Computed values

Task: estimate the mBEEF result for Hf2TeSe (space group Pc).
Answer: average volume per atom 20.8 A^3/atom

Task: estimate the vdW-DF3-opt2 result for Au replacing Pd (Au_Pd) (next to 4 La and 8 Pd) in LaPd6Bi (space group P4/mmm) (1 in 24).
Answer: DOS near E_F (about ±0.4 eV) 0.364 states/eV per atom

Q: What does HSE06 give for a neutral Ge vacancy (next to 2 Ni, 4 Pt and 2 Ru) in RuPt4NiGe4 (space group Amm2) (30-atom cell)?
A: The DOS near E_F (about ±0.4 eV) is 0.310 states/eV per atom.

Task: estimate the PBEsol result for Sc2SbS (space group R-3m).
Answer: Debye temperature from elastic wave velocities 387.4 K

Q: What does MS2 give for Sc2AlN3 (space group I4/mmm)?
A: The conduction-band effective mass is 0.24 m_0.

Q: What does r2SCAN+SOC give for TiRuRhZn(1 1 0) (space group F-43m) (10.6 Å film)?
A: The work function Φ is 4.55 eV.

Task: estimate the SCAN+rVV10 result for I substituting for Te in Sn3Te (space group P4/mmm) (1 in 8).
Answer: DOS near E_F (about ±0.4 eV) 0.465 states/eV per atom

Task: estimate the HISS result for a neutral vacancy on the Mg sublattice (V_Mg) in Ca4Mg (space group Cc) (30-atom cell).
Answer: DOS near E_F (about ±0.4 eV) 0.817 states/eV per atom

Q: What does HSE06 give for Ni replacing Al (Ni_Al) in D0c Pt3Al (12.5% Ni)?
A: The DOS near E_F (about ±0.4 eV) is 0.588 states/eV per atom.

Task: estimate the PBEsol result for Sb substituting for Nb in Zr3NbC2N2 (space group P-6m2) (1 in 4).
Answer: DOS near E_F (about ±0.4 eV) 0.330 states/eV per atom

Task: estimate the HSE06 result for a neutral He interstitial in KGa (space group Pnma) (32-atom cell).
Answer: computed energy gap between occupied and unoccupied states 0.000 eV

Q: What does PBEsol give for Mn2SnF6(11-20) (space group P-31m) (11.1 Å film)?
A: The net magnetization is 1.11 μ_B/atom.